First-principles data

a-InGaZnO4 model prepared by cooling at 270 K/ps, O atom (bonded to 2 Ga and 1 Zn; 2.78 Å from the defect) at an O vacancy holding one H (charge +1; as H on metal; the missing O was bonded to 1 Ga and 3 Zn; nearest metals Ga at 1.8 Å, Zn at 2.1 Å, Zn at 2.3 Å, Zn at 2.8 Å and Zn at 2.9 Å)
functional: DFT (r2SCAN)
remark: such values missed their lab check; a learned potential made the glass
¹⁷O quadrupole coupling constant (C_Q): 4.56 MHz
ηQ: 0.75